Calculated properties

| Crystal | Symmetry | Case | Method | Result |
|---|---|---|---|---|
| trigonal MnFe2Co4Ni2 intermetallic | P3m1 | - | PET-OMat-S (machine-learned potential) | bulk modulus 151 GPa |
| cubic Ba4AsSe3 | Pm-3m | - | PBEsol | density of states within about 0.2 eV of the Fermi level 0.535 states/eV per atom; shear modulus (Hill average) 19.12 GPa; Young's modulus (Hill average) 49.31 GPa; elastic constant C11 83.67 GPa; elastic constant C12 16.67 GPa; elastic constant C44 12.90 GPa |
| triclinic C4H8N2O2Se | P-1 | (010)-plane biaxial strain: -1% | r2SCAN+D3(BJ)-ATM | volume 10 Å³/atom |
| tetragonal Mn3Ru3Pt2Ni2 intermetallic | P4mm | lattice fixed to that of Mn3Fe3Pt2Ni2 | PBEsol | mean distance to the nearest neighbour 2.498 Å; mean distance from the Ru site to its first shell of neighbours 2.658 Å |
| MgHg2Zn2Te5 | C2 | - | HSE06 | calculated band gap 1.1 eV |
| triclinic PtSCl2 | P-1 | ε_biax = +2.4% in the (100) plane, all other strains zero | DD-RSH-CAM | calculated band gap 3.6 eV |
| monoclinic titanium vanadium platinum sulfide TiVPtS6 | Cm | - | rev-vdW-DF2 | volume 18 Å³/atom |
| MgPtNiIn | F-43m | at 2 GPa | PBEsol | density of states within about 0.2 eV of the Fermi level 0.503 states/eV per atom; mean Fermi velocity 6.760 10⁵ m/s |